Simulation summary

## ReLi₂Br₆ (P3̄1m), sheet, 2 layers
r2SCAN+rVV10 results
remark: not the ground state
cleavage energy E_cl: 0.20 J m⁻²

## Ni₂ZrSi (101̄0) surface (P6₃/mmc), 10.2 Å film
BEEF-vdW results
work function Φ: 3.87 eV

## PdRh₅Mn₆ (010) surface (Cmmm), 6.4 Å film
MACE-MPA-0 (machine-learned potential) results
E_surf: 1.76 J m⁻²

## CaLa2Zn (Immm), (010) surface, 10.8 Å film
LDA results
work function Φ: 3.04 eV

## Zn₄PdSc (F4̄3m), neutral V_Sc, 24-atom cell
PBEsol results
remark: doubtful
mean density of states in a window of roughly ±0.4 eV centred on E_F: 0.451 states/eV per atom

## ferroelectric KH₂PO₄, Ge_P, 1 in 4
TASK results
calculated largest spacing between adjacent energy levels near the Fermi level: 6.497 eV
calculated HOMO-LUMO gap: 0.715 eV
experiment: undoped KH2PO4 (I-42d): band gap 6.95 eV (298 K)

## Mn₃K₂S₄ (P2/c), neutral Hᵢ, 36-atom cell
r2SCAN+rVV10 results
remark: not the ground state
total spin magnetic moment of the cell: 59 Bohr magnetons
largest atomic spin magnetic moment: 4.379 Bohr magnetons

## WMn2Si (P4/mmm), Ga substituting for Si, 1 in 8
PET-OMat-S (machine-learned potential) results
substitutional energy: 0.78 eV